{"formula": "bimolecular metathesis of gaseous Si(CH3)3(N(CH3)2) and Zn(C2H5)2 to gaseous Si(CH2CH3)(CH3)2(N(CH3)2) and Zn(C2H5)(CH3)", "xc": "ωB97X-D3(BJ)", "entropy of activation at 298 K and 1 bar (singlet pathway, from separated reactants) [J/(mol K)]": -233.9, "ZPE contribution to ΔH‡ relative to the separated reactants on the singlet surface [kJ/mol]": 8.9}
{"formula": "gaseous AlMe3(NCMe)", "case": "name: (acetonitrile)trimethylaluminium", "xc": "ωB97M-V without VV10//ωB97X-D3(BJ)", "dipole moment [D]": 8.01}
{"formula": "diamond cubic Si", "sg": "Fd-3m", "case": "O migration by the interstitial mechanism, path: the lowest for long-range travel, charge 0", "xc": "r²SCAN", "remark": "a doubtful electronic state; a loosely converged saddle; this method missed its lab check", "migration volume ΔV_m = ∂E_m/∂P [Å^3]": -6.9, "strain derivative of the migration barrier for biaxial strain in the (001) plane (tensile positive), minimum over orientations [meV/%]": 26, "biaxial strain sensitivity of the activation energy for migration, (001) plane, tension positive, signed maximum over orientations [meV/%]": 106, "min. dE_m/dε over orientations (uniaxial stress ∥ [110], tensile ε > 0) [meV/%]": 12, "max. dE_m/dε over orientations (uniaxial stress ∥ [110], tensile ε > 0) [meV/%]": 70}
{"formula": "zinc-blende GaAs", "sg": "F-43m", "case": "C on As's site, with the pure elements as reservoirs", "xc": "r2SCAN with HSE06 band edges", "remark": "not checked against measurements", "defect formation energy at mid-gap [eV]": 2.44, "ground-state defect charge for E_F − E_V = E_g/2 [e]": -1}